First-principles data

## wurtzite zinc(II) oxide, +0.5% uniaxial deformation along [11-20]
DFT-PBEsol results
ΔE vs. the undeformed cell: 0.104 meV/atom
uniaxial stress (tension positive): 0.585 GPa

## WMoS<sub>3</sub>Se in P3m1, (0001) biaxial strain, ε<sub>∥</sub> = -2.25%, ε<sub>⊥</sub> = 0
PET-OMAD-S+D3(BJ) (machine-learned potential) results
ΔE vs. the undeformed cell: 17.40 meV/atom
average in-plane stress (tensile positive): -7.652 GPa

## ordered Si<sub>0.5</sub>Ge<sub>0.5</sub> in Pmma, biaxially strained by -1% in the (010) plane
AM05 results
ΔE vs. the undeformed cell: 2.476 meV/atom
average in-plane stress (tensile positive): -1.849 GPa

## Sr2HfTiO6 in Fm-3m, +1% biaxial strain in the (001) plane
PET-OMAD-S (machine-learned potential) results
ΔE vs. the undeformed cell: 2.879 meV/atom
average in-plane stress (tensile positive): 3.560 GPa